Calculated properties

DFT-r2SCAN run on triclinic SnNiOS [P-1, triclinic] finished: mean Bader charge on nickel atoms = 0.89 e, mean Bader charge on tin atoms = 1.30 e, mean Bader charge on oxygen atoms = -1.26 e, mean Bader charge on sulfur atoms = -0.93 e
DFT-r2SCAN run on rhombohedral Pt6Mg8Sb [R-3, rhombohedral], Mössbauer hyperfine parameters of 121Sb finished: Sb Mössbauer shift δ (w.r.t. InSb) = 1.18 mm/s, e²qQ for Sb = -4.42 mm/s, Vzz(Sb) = 10.1 ×10²¹ V/m², asymmetry parameter of the electric field gradient at Sb = 0.00
r2SCAN+rVV10 run on monoclinic SnTlBr2F [P21/m, monoclinic] finished: average Bader volume per Tl atom = 29.4 Å3, average Bader volume per Sn atom = 22.2 Å3, average Bader volume per Br atom = 35.0 Å3, average Bader volume per F atom = 15.1 Å3
r2SCAN+rVV10 run on monoclinic NpBa2Rb3S6 [C2/m, monoclinic] finished: abs(m_spin) on Np (SOC) = 2.20 μ_B
r2SCAN+rVV10 run on triclinic C16H13CuIN2P [P-1, triclinic] finished: mean atomic volume = 11.1 Å³/atom
DFT-r2SCAN run on orthorhombic NbZr3 [Cmcm, orthorhombic] finished: L* = 82, CIE 1976 a* coordinate = 0.00, CIE b* = 3, chroma C* = 4
DFT-r2SCAN run on tetragonal Al3Zn4CuY2 [P-4m2, tetragonal] finished: density of states at the Fermi energy = 0.32 per eV per atom
DFT-r2SCAN run on tetragonal GaCuTi2 [P4/mmm, tetragonal] finished: plasma frequency = 4.34 eV, Fermi velocity vF (rms) = 4.15 ×10⁵ m/s, product of resistivity and mean free path = 11.9 ×10⁻¹⁶ Ω m², ħω_p,min = 3.12 eV, max. plasma freq. = 4.84 eV, resistivity scaling figure of merit ρλ for the best axis = 9.64 ×10⁻¹⁶ Ω m²
r2SCAN+rVV10 run on hexagonal Ta3BaSe6 [P63/mcm, hexagonal] (remark: metallic, and in good metals electrons carry most of the heat) finished: bulk modulus divided by modulus of rigidity = 1.76, longitudinal sound velocity vL = 3.74 km s⁻¹, transverse sound velocity = 2.13 km s⁻¹, average elastic wave velocity vm = 2.36 km s⁻¹, Debye temp. = 238 K, κ_min = 0.51 W/m-K
DFT-HSE06 run on monoclinic TiPaLi2S4 [P2/m, monoclinic] finished: calculated minimum direct energy gap = 0.88 eV
r2SCAN+rVV10 run on monoclinic BiBa6P3 [P21/m, monoclinic] finished: calculated minimum direct band gap with spin-orbit coupling = 0.53 eV
DFT-r2SCAN run on TlAsTeO6 [P312] finished: As 4p PDOS per atom integrated over occupied states = 1.2, centroid of the occupied As 4p PDOS (E_VBM = 0) = -5.88 eV, Te 5s PDOS per atom integrated over occupied states = 0.8, centroid of the occupied Te 5s PDOS (E_VBM = 0) = -10.32 eV, Te 5p PDOS per atom integrated over occupied states = 1.3, centroid of the occupied Te 5p PDOS (E_VBM = 0) = -5.87 eV
DFT-r2SCAN run on RuZn5 [Cmmm] finished: mean atomic volume = 13.7 Å³/atom
DFT-r2SCAN run on hexagonal Ga3IrCa2 [P63/mmc, hexagonal] finished: L* = 77, CIE 1976 a* coordinate = 1, CIE b* = -1, chroma C* = 2
DFT-r2SCAN run on tetragonal ZrAg4F10 [I4/m, tetragonal] finished: bulk modulus divided by modulus of rigidity = 5.36, longitudinal sound velocity vL = 4.29 km s⁻¹, transverse sound velocity = 1.66 km s⁻¹, average elastic wave velocity vm = 1.88 km s⁻¹, Debye temp. = 236 K, κ_min = 0.75 W/m-K
r2SCAN+rVV10 run on monoclinic Y6Ge3TeS2 [C2/m, monoclinic] finished: avg. Im ε_inter for λ from 800 to 2500 nm = 14